Simulation summary

W₃Pt on an amorphous Al₂O₃ substrate by r²SCAN (remark: a learned potential made the glass; this method failed a lab check: effective work function on HfO₂) => effective gate work function φ_m,eff 4.57 eV
CaCd on an amorphous HfO₂ substrate by r²SCAN (remark: a learned potential made the glass; this method failed a lab check: effective work function on HfO₂) => effective gate work function φ_m,eff 3.27 eV
IrSr on an amorphous HfO₂ substrate by r²SCAN (remark: a learned potential made the glass; this method failed a lab check: effective work function on HfO₂) => effective gate work function φ_m,eff 3.31 eV
NbSn on an amorphous HfO₂ substrate by r²SCAN (remark: a learned potential made the glass; this method failed a lab check: effective work function on HfO₂) => effective gate work function φ_m,eff 4.29 eV
CuZn on an amorphous SiO₂ substrate by r²SCAN (remark: a learned potential made the glass) => effective gate work function φ_m,eff 4.15 eV, work function of the metal surface exposed by separating the interface 4.42 eV, unrelaxed work of separation 0.240 J/m²
Mo₃Hf on an amorphous ZrO₂ substrate by r²SCAN (remark: a learned potential made the glass; this method failed a lab check: effective work function on HfO₂) => effective gate work function φ_m,eff 3.92 eV
Pt3Tc on amorphous ZrO2 by r²SCAN (remark: a learned potential made the glass; this method failed a lab check: effective work function on HfO₂) => effective gate work function φ_m,eff 4.80 eV
Mg₃Sn on an amorphous HfO₂ substrate by r²SCAN (remark: a learned potential made the glass; this method failed a lab check: effective work function on HfO₂) => effective gate work function φ_m,eff 3.26 eV